Calculated properties

| Compound | Space group | System | Method | Remark | Result |
|---|---|---|---|---|---|
| TaCo5 | Cmmm | - | PET-OMat-S (machine-learned potential) | - | B0 195 GPa |
| BiLaNa₂Te₄ | P2/m, #10 | neutral Na vacancy (site 2 of 2), 32-atom supercell, referenced to the pure elements | HSE | doubtful: it includes the strain energy of another functional's geometry | E_form 3.17 eV |
| AlCu₃Ga₄La₂ | P4̄m2, #115 | neutral antisite La on the Ga sublattice (site 1 of 3), 30-atom supercell, referenced to the pure elements | r²SCAN | doubtful | E_form 1.94 eV |
| PtTi(100) surface | Pnma, #62 | 10.1 Å thick film | r²SCAN | - | workfunction 3.87 eV |
| GaIn₈Sn₆(101̄1) surface | R3̄, #148 | 13.6 Å thick film | HSE | - | density of states within about 0.2 eV of the Fermi energy 0.382 states/eV per atom |
| FeGeOS(010) surface | P2₁2₁2₁, #19 | 3.6 Å thick film | DFT-LDA | - | largest atomic spin magnetic moment 0.001 Bohr magnetons |
| GaIr₃Sc₂(101̄0) surface | P3̄m1, #164 | 11.5 Å thick film | r2SCAN+SOC | - | density of states within about 0.2 eV of the Fermi energy 0.461 states/eV per atom |
| Fe₄Hf₃In | C2/m, #12 | - | HSE | - | theoretical bandgap energy 0.00 eV |
| AgAl₃Ti₂ | Amm2, #38 | - | r²SCAN | - | lattice parameter along the a axis 4.057 Å; length of lattice vector b 3.945 Å; cell length c 12.05 Å |
| Al₈Co₂Fe(001) surface | Immm, #71 | 15.9 Å thick film | TM | not the ground state | net magnetic moment μ 0.07 Bohr magnetons per atom |
| CoGeMn(101̄0) surface | P6₃/mmc, #194 | 3.5 Å thick film | r²SCAN | - | net magnetic moment μ 1.77 Bohr magnetons per atom |
| Cu₄GaY₅(110) surface | P4/mmm, #123 | 7.3 Å thick film | HSE12s | - | density of states within about 0.2 eV of the Fermi energy 0.738 states/eV per atom |
| Y6C2NTe3 | C2/m | (010) surface, 5.6 Å film | PET-OMAD-S (machine-learned potential) | - | surface energy σ 1.35 J/m^2 |
| HfZr3Pd4Ge4 | Pm | - | GGA-PBEsol | - | Hill-averaged shear modulus GH 85.60 GPa; E_Hill 219.6 GPa; maximum zone-centre vibrational frequency of the computational cell 258.4 1/cm; mixing energy relative to ZrPdGe and HfPdGe in the Pnma structure -0.260 meV per atom; isotropic Poisson ratio (VRH) 0.282; speed of sound (longitudinal, polycrystalline) 5.394 km s⁻¹ |
| BaSiO₃ (barium metasilicate) | P2₁2₁2₁, #19 | Ge-on-Si substitution, with 25% germanium | HSE | - | lattice parameter along the a axis 4.593 Å; length of lattice vector b 5.661 Å; cell length c 12.65 Å; average bond length at the dopant site (4 nearest neighbors) 1.755 Å; ΔV_atom/V_atom 1.595 % |
| CdGa₂O₆Sn | C2/c, #15 | In-on-Sn substitution, 1 in every 4 substituted | HSE | - | theoretical largest gap near EF 2.515 eV; theoretical highest occupied to lowest unoccupied eigenvalue gap 0.260 eV; net spin magnetization integrated over the cell 1 Bohr magnetons; largest atomic spin magnetic moment 0.323 Bohr magnetons |
| HfS₆SnZr | R3, #146 | freestanding sheet, 3-layer | rVV10 | - | theoretical bandgap energy 0.54 eV |
| GeSi₂Ti₃Zr₃ | P31m, #157 | vanadium-on-Ti substitution, 1 in every 9 substituted | r²SCAN | - | lattice parameter along the a axis 7.034 Å; cell length c 3.698 Å; average bond length at the dopant site (12 nearest neighbors) 2.908 Å; ΔV_atom/V_atom -0.812 % |
| AuBiIn(112̄0) surface | P6₃mc, #186 | 6.7 Å thick film | rMS-RPBEl | doubtful | density of states within about 0.2 eV of the Fermi energy 0.512 states/eV per atom |
| AuIrNb₆ | Pm3̄, #200 | - | PET-OMat-S (machine-learned potential) | - | Hill-averaged shear modulus GH 69.06 GPa; E_Hill 185.1 GPa; c11 336.9 GPa; c12 120.2 GPa; c44 50.67 GPa; maximum zone-centre vibrational frequency of the computational cell 283.6 1/cm |
| Ga₇InSe₆Te₂ | P3m1, #156 | neutral interstitial H atom, 48-atom supercell, referenced to the pure elements | MACE-MPA-0+D3(BJ) (machine-learned potential) | - | E_form 0.81 eV |
| Cu₃Mg₄Rh | P4/mmm, #123 | Fe-on-Rh substitution, 1 in every 4 substituted | r²SCAN | - | substitution energy 2.05 eV |
| CuMgSe₄Zn₂(100) surface | I4̄2m, #121 | 5.6 Å thick film | HSE | doubtful: it includes the strain energy of another functional's geometry | surface energy σ 0.85 J/m^2 |
| NbB₂ (niobium diboride) | P3̄m1, #164 | Cl-on-B substitution, 1 in every 36 substituted | PBEsol+DMFT | - | max. long-lived d moment (PM state) 0.091 Bohr magnetons; largest equal-time local magnetic moment of any d shell 1.685 Bohr magnetons |